First-principles data

| crystal | space group | functional | result |
|---|---|---|---|
| trigonal P2VW | P-3m1 | r2SCAN | interband part of Im ε(ω) at a photon energy of 3 eV 18; interband part of Im ε(ω) at a photon energy of 5 eV 11 |
| triclinic C9H11O3N | P1 | r2SCAN+rVV10 | average volume of carbon atoms by Bader partitioning 9.4 Å^3; average volume of hydrogen atoms by Bader partitioning 5.6 Å^3; average volume of oxygen atoms by Bader partitioning 16.0 Å^3; average volume of nitrogen atoms by Bader partitioning 14.4 Å^3 |
| Gd5Ru2 | C2/c | r2SCAN | slope of ln(magnetic moment) vs. ln(volume) 0.12; bulk modulus 58.9 GPa |
| Ba3ScP3 | Pnma | r2SCAN+rVV10 | density of states effective mass for electrons 2.1 m_e; effective conduction band density of states (300 K) 7.7e+19 cm⁻³; energy difference between the first and second conduction bands 0.00 eV; hole eff. mass 2.8 m_e; m*_DOS,h 3.1 m_e; valence-band effective DOS at room temperature 1.4e+20 cm⁻³ |
| tetragonal Au2MgSrZn | I-4m2 | r2SCAN | absorption cross section per particle volume (C_abs/V) for a small sphere immersed in water, 400 to 700 nm 25 μm²/μm³; absorption cross section per particle volume (C_abs/V) for a small sphere immersed in water, 700 to 1350 nm 3.8 μm²/μm³ |
| tetragonal CuGa3Y | I-4m2 | r2SCAN | optical dielectric constant (real part, 633 nm) 0.62; absorptive part ε2 of the complex permittivity for 633 nm light 22 |
| trigonal At2Ce2Ge | P-3m1 | r2SCAN+rVV10 | magnitude of ms(Ce) with SOC 1.01 μ_B |
| ZrPd3In2 | P-3m1 | r2SCAN | shear modulus μ 34.4 GPa; E-modulus 95.5 GPa; ν 0.39; theoretical density 10 g/cm^3; bulk modulus 143 GPa; AU 2.4 |
| triclinic C26H24CuN6O6 | P-1 | r2SCAN+rVV10 | E(VB) − E(VB−1) in the spin channel of the valence-band maximum 0.75 eV; absolute energy difference between the majority- and minority-spin VBMs 0.32 eV |
| MgSiP2 | Pna21 | r2SCAN | energy spacing of the two uppermost valence bands 0.10 eV |
| orthorhombic Ag6In6La | Immm | r2SCAN | unscreened free-electron (Drude) plasma energy 4.93 eV; lowest principal unscreened plasma frequency 4.58 eV; lowest-energy plasmon 10.19 eV; negative of the ratio of the real to the imaginary part of the permittivity at 633 nm 0.66; solar absorptance αs (opaque) 31 %; visible light transmittance of a 10 nm film 20 % |
| rhombohedral AlF6Ir | R-3 | r2SCAN | density of states effective mass for electrons 9.1 m_e; effective conduction band density of states (300 K) 6.9e+20 cm⁻³; energy difference between the first and second conduction bands 0.21 eV; hole eff. mass 22 m_e; m*_DOS,h 33 m_e; valence-band effective DOS at room temperature 4.7e+21 cm⁻³ |
| CrRh2Zn | Fm-3m | r2SCAN | cell volume per atom 13.4 Å³ per atom |
| tetragonal B2Mn5Mo2V | P4/mbm | r2SCAN | electric field gradient Vzz at V -1.77 ×10²¹ V/m²; ηQ(V) 0.00; magnitude of e²qQ/h at the V site 2.23 MHz; highest NQR transition frequency for V 0.477 MHz; electric field gradient Vzz at Mo -3.60 ×10²¹ V/m²; ηQ(Mo) 0.85 |
| cubic F6GeMn | Fm-3m | r2SCAN+U | NN Ge–F separation 1.80 Å; NN Mn–F separation 2.10 Å |
| Y2CuSe | Cmcm | r2SCAN | N(EF) 0.52 per eV per atom |